crystal	case	method	remark	result
the Σ41 (540)[001] symmetric tilt grain boundary in diamond-cubic Si	-	r2SCAN	from thin grains and few k-points, so it can be tenths of an eV off; may depend on the cell's size	energy of the highest occupied state relative to the bulk valence-band top 0.14 eV; lowest unoccupied level relative to the bulk conduction band minimum -0.03 eV
B3 aluminium arsenide	H_i defect, [defect] = 1×10²⁰ cm⁻³, q = +1, ignoring scattering from mobile carriers	PBEsol (partly with r2SCAN force constants) + T-matrix and Boltzmann transport	the same calculation in r2SCAN missed its lab check on dopants that give free carriers; the defect's scattering is probably a little low; rough, as an atom is too loosely held to be harmonic	lattice thermal conductivity at 300 K with defect scattering from force-constant changes only (defect mass neglected) 20.5 W m⁻¹ K⁻¹
reaction Al(CH3CH(CH2)CH3)3* + Ti(N(CH3)2)2Cl2* → Al(CH3CH(CH2)CH3)3Cl* + Ti(N(CH3)2)2Cl* on Al-terminated Al3Ti(110)	-	optB88-vdW//rev-vdW-DF2	this method puts whole depositions too far uphill	energy change of the surface reaction, each species adsorbed on its own -0.05 eV
a-InGaZnO (In:Ga:Zn = 1:3:2)	Ga atom (bonded to 4 O; 3.61 Å from the defect) at an O vacancy (charge +2; the missing O was bonded to 2 In, 1 Ga and 1 Zn; nearest metals In at 2.1 Å, Ga at 2.2 Å, Zn at 2.5 Å, Zn at 3.6 Å and In at 3.6 Å)	r2SCAN	not checked against measurements; a learned potential made the glass; without the cell's charged background, about 0.2 eV higher per unit of positive charge; with the core hole its sign may differ	initial-state contribution to the Ga 1s binding energy shift from the average over Ga atoms in the defect-free film 0.23 eV; Ga 1s BE shift (initial state only, same atom, defective minus pristine) 0.05 eV